Calculated properties

Ag3GaAl4 (space group No. 31) by r²SCAN -> states at the Fermi level 0.33 per eV per atom
BiSb3Te3S3 (space group No. 8) by HSE06 -> computed least direct gap 0.55 eV, computed band gap with spin-orbit coupling 0.26 eV, computed least direct gap with spin-orbit coupling 0.26 eV
CuInZrTe2S (space group No. 63) by r²SCAN -> nearest neighbours (Cu–S) 2.33 Å, nearest neighbours (Cu–Te) 2.59 Å, nearest neighbours (Zr–S) 2.65 Å, nearest neighbours (In–S) 3.16 Å
Mn2CrSe3S (space group No. 8) by r²SCAN -> shear modulus 28.9 GPa, Young's modulus 74.4 GPa, Poisson ratio 0.29, density 5.16 g/cm³, hydrostatic bulk modulus 57.2 GPa, universal anisotropy index 0.16
BaRh2Ga9 (space group No. 191) by r²SCAN -> width of hyperbolic range 0.00 eV, mean interband ε2 from 800 to 2500 nm 25
Rb2SbB3O8 (space group No. 14) by r²SCAN -> elastic constant (C44) 24.0 GPa, elastic constant (C55) 35.7 GPa, elastic constant (C66) 36.5 GPa, elastic constant (C15) 29.2 GPa, elastic constant (C25) 14.1 GPa, elastic constant (C35) 11.6 GPa
La3Y13O24 (space group C2) by r²SCAN -> mean Bader charge (La) 2.09 e, mean Bader charge (Y) 2.21 e, mean Bader charge (O) -1.46 e
VNi4Pt4 (space group I4/mmm) by r²SCAN -> resistivity times mean free path along worst axis 11.2 ×10⁻¹⁶ Ω m², spin polarisation of current 4 %
Rb2AgNbS4 (space group No. 70) by r2SCAN+rVV10 -> bulk over shear modulus 2.08, longitudinal sound speed 3.06 km/s, transverse sound speed 1.66 km/s, mean sound speed 1.85 km/s, Debye temperature 179 K, minimum lattice thermal conductivity 0.38 W/(m K)
Ca6MgAl (space group No. 139) by r²SCAN -> mean Bader basin volume (Ca) 28.8 Å³, mean Bader basin volume (Mg) 51.6 Å³, mean Bader basin volume (Al) 59.1 Å³
ZnCr2O7 (space group P21) by r²SCAN -> bulk modulus 15 GPa
LaV2Al20 (space group No. 227) by r²SCAN -> mean Bader basin volume (La) 21.2 Å³, mean Bader basin volume (V) 14.7 Å³, mean Bader basin volume (Al) 16.5 Å³